First-principles data

With r2SCAN + a Boltzmann size-effect model, we obtain for TiNiSi-type ScRuSi ((101)-oriented single crystal, current direction [010], completely diffuse boundary scattering at the surfaces) (remark: not checked against measurements; its bulk resistivity comes from a calculation that missed its lab check) an electrical resistivity as a 5 nm thin film at 295 K of 51.6 μΩ-cm, an electrical resistivity as a 10 nm thin film at 295 K of 48.1 μΩ-cm and an electrical resistivity as a 20 nm thin film at 295 K of 46.4 μΩ-cm.
Calculations on L12 Pt3Ag (Pm-3m) ((001) top surface, current in that plane and perpendicular to [100], single crystal with fully diffuse surfaces) with r2SCAN + a Boltzmann size-effect model (remark: not checked against measurements; its bulk resistivity comes from a calculation that missed its lab check) yield an electrical resistivity as a 5 nm thin film at 295 K of 15.8 μΩ-cm, an electrical resistivity as a 10 nm thin film at 295 K of 12.9 μΩ-cm and an electrical resistivity as a 20 nm thin film at 295 K of 11.1 μΩ-cm.